GaAl2BN4 (Pmm2), at 2 GPa / rev-vdW-DF2 / cell length a 2.976 angstrom / cell length b 6.448 angstrom / c-axis length 5.280 angstrom / density ρ 3.122 g/cc / average distance from each atom to its closest neighbor 1.672 angstrom / distance from boron to the closest atom in its first coordination shell 1.473 angstrom